| compound | system | method | remark | E(+4/0) − EV, with EV of amorphous HfO2 [eV] |
|---|---|---|---|---|
| V_O–N complex near the a-HfO2/a-SiO2 interface | in the amorphous HfO2, 5.5 Å away from interface 1 | TASK | one site in one model; the defect moves or rebonds away from this site; includes a wider rearrangement of the stack; an unsure charge correction; the same calculation in HSE06 missed its lab check | 1.49 |